1. hydroxylated ($\bar{1}$11) surface of monoclinic HfO$_2$ with 2.3 terminal OH/nm² and 2.3 bridging OH/nm², band of the Hf-O stretch of OH bonded to Hf (mixed with the torsion of OH bonded to Hf; 3 modes per cell), 1.3 nm² per periodic cell: GGA-PBEsol (remark: not checked against measurements) I$_{IR}$ per cell (E ⊥ surface) 57 km/mol
2. β-Si$_3$N$_4$(0001) (NH$_2$: 6.0 nm⁻², NH: 6.0 nm⁻²), band of the rock of CH3 bonded to O (mixed with the bend of NH bonded to two Si; 7 modes per cell) at the reacting site after the step N-H* + Hf(OMe)4 → N-Hf(OMe)3* + MeOH, 1.5 nm² per periodic cell: GGA-PBEsol (remark: not checked against measurements; the product may have lower forms) I$_{IR}$ per cell (E ⊥ surface) 190 km/mol
3. otherwise H-terminated Si(001)-2×1, band of the symmetric Si-H stretch of SiH3 bonded to Ge (one mode per cell) at the reacting site after the step SiH4(g) → SiH3* + H* (at the two atoms of one dimer (bare Si and bare Ge)), 2.4 nm² per periodic cell: rev-vdW-DF2 (remark: not checked against measurements; the product may have lower forms) I$_{IR}$ per cell (E ⊥ surface) 24 km/mol
4. hydroxylated α-Al$_2$O$_3$(0001) (15.3 bridging OH/nm²), band of the bend of OH bonded to two Al (the higher in wavenumber of 2 such; one mode per cell) at the reacting site before the step O-H* + SiH2Cl2 → O-SiH2Cl* + HCl, 1.4 nm² per periodic cell: r2SCAN+rVV10 (remark: not checked against measurements) I$_{IR}$ per cell (E ⊥ surface) 1.6 km/mol
5. fully passivated Ge(100)-2×1 with one OH on each dimer atom along one side of the row and one H on each along the other, band of the bend of OH bonded to Ge (4 modes per cell), 1.3 nm² per periodic cell: rev-vdW-DF2 (remark: not checked against measurements) I$_{IR}$ per cell (E ⊥ surface) 120 km/mol
6. α-cristobalite SiO2(101) with 4.9 single silanols per nm², band of the O-H stretch of weakly hydrogen-bonded OH bonded to Si (2 modes per cell) at the reacting site after the step O-H* + Si(nPr)Cl3 → O-SiCl3* + C3H8, 1.6 nm² cell: GGA-PBEsol (remark: not checked against measurements; the product may have lower forms; rough, from few k-points) sum of the two in-plane components of the infrared intensity per cell 960 km/mol
7. hydrogen-terminated Si$_{0.5}$Ge$_{0.5}$(100) (2×1 reconstruction, one hydrogen atom at each end of every dimer), band of the bend of GeH bonded to Ge and two Si (2 modes per cell) at the reacting site after the step Si-H* + MoO2Cl2 → Si-MoO2Cl* + HCl, 1.2 nm² per periodic cell: GGA-PBEsol (remark: not checked against measurements; one random arrangement of the alloy; the product may have lower forms) I$_{IR}$ per cell (E ⊥ surface) 0.3 km/mol
8. bare Ru(0001), band of the antisymmetric deformation of CH3 bonded to Ru and Si (the lower in wavenumber of 2 such; 2 modes per cell) at the reacting site before the step Cl* + SiMe3* → SiMe3Cl (earlier: SiMe3Cl dissociates at its bond to Cl), 1.0 nm² cell: GGA-PBEsol (remark: not checked against measurements) I$_{IR}$ per cell (E ⊥ surface) 1.0 km/mol